{"compound": "ZnGa2SiAs4", "space_group": "I-42m, no. 121", "method": "SG4", "calculated widest gap near the Fermi level [eV]": 0.772, "calculated gap between filled and empty levels [eV]": 0.772}
{"compound": "LiBiF4", "space_group": "I41/a", "system": "(101) surface, 4.8 Å film", "method": "r2SCAN", "surface energy [J/m²]": 0.52}
{"compound": "Na2PdNiO4", "space_group": "P2/m", "system": "Cu substituting for Pd, 25% Cu", "method": "PBEsol+SOC", "density of states within about 0.4 eV of the Fermi level [states/eV per atom]": 0.323, "net spin moment of the cell [μB]": 8.321, "largest spin moment on one atom [μB]": 1.267, "largest orbital moment on one atom, in size [μB]": 0.102}
{"compound": "CaMg2Cu4", "space_group": "I4/mmm", "system": "(100) surface, 6.6 Å film", "method": "r2SCAN+rVV10", "remark": "doubtful", "density of states within about 0.2 eV of the Fermi level [states/eV per atom]": 0.480}